Crystal	Case	Functional	Remark	Segregation energy ΔE$_{seg}$ from a bulk Ir substitutional site (negative if bound) [eV]
fluorine impurity at the CSL Σ5 (210)[001] symmetric tilt boundary in fcc iridium	substituting on the most open Ir site, one solute atom per 0.83 nm²	DFT-r2SCAN	this method missed its lab check	-1.07